First-principles data

Task: estimate the r2SCAN+U result for RbLiUBr<sub>6</sub> in P-31c.
Answer: magnetic moment at the U site 1.97 μ_B

Q: What does r²SCAN give for Ni3Pt in Pnma?
A: The magnetic moment at the Pt site is 0.29 μ_B.